compound  case  theory  remark  result
gaseous SiEt(NMe2)  name: (dimethylamido)(ethyl)silicon  ωB97X-D3(BJ)  -  net Hirshfeld charge on the Si atom 0.16 e; Hirshfeld charge of the ethyl ligand -0.11 e; net charge on the dimethylamino ligand from Hirshfeld population analysis -0.04 e
halite-type AlN with yttrium replacing 8.33% of the host cations  stress-free, one quasi-random Al44Y4N48 cell  LDA  the same calculation in r2SCAN+rVV10 missed its lab check  energy above the wurtzite phase 255.2 meV per formula unit